- cubic VGe₃ (Pm-3n, #223), -0.75% uniaxial strain along [111]: DFT (PBEsol) atomic volume 15.8 Å3/atom
- w-BAs, +1% biaxial strain in the (0001) plane: DFT (PBE) E_strain 3.065 meV atom⁻¹, half-trace of the in-plane stress tensor (compression negative) 3.502 GPa
- Sc2GaAl3N6 (P-1): LAK (remark: doubtful: it includes the strain energy of another functional's geometry) enthalpy of formation -1.28 eV atom⁻¹
- Al3P2As (Cc): GFN1-xTB (tight binding) relative energy vs. Imm2 ordering 0.288 meV atom⁻¹